{"formula": "AB-type thermal ALD process for Ir on Ir(100) (A = [Ir(chd)(EtCp)], B = O3)", "case": "doses: 10 Pa for 2 s then 100 Pa for 10 s, with 5 s purges, chd: 1,3-cyclohexadiene", "xc": "a mean-field microkinetic model on optB88-vdW//rev-vdW-DF2 (worse than guessing on published processes)", "remark": "this model missed its lab check; the model has no sink for the precursor's carbon, so any that stays limits growth; etching; that may be false, as this functional puts deposition too far uphill; the outcome rests on a by-product's vapour pressure, which is very unsure; etching may be this functional's error", "net Ir growth per cycle at 400 °C [atoms/nm²]": -0.26}
{"formula": "thermal ALD of IrAl on Al/Ir-terminated IrAl(110) from Ir(EtCp)(cod), then AlH3(N(CH3)3)", "case": "doses: 10 Pa for 2 s then 100 Pa for 10 s, with 5 s purges, cod: 1,5-cyclooctadiene", "xc": "a mean-field microkinetic model on rev-vdW-DF2 (worse than guessing on published processes)", "remark": "this model missed its lab check; the model has no sink for the precursor's carbon, so any that stays limits growth; the cycles deposit an excess of the co-reactant's metal, with solid C favoured; the co-reactant alone keeps depositing its own metal", "net Ir growth per cycle at 300 °C [atoms/nm²]": 0.00}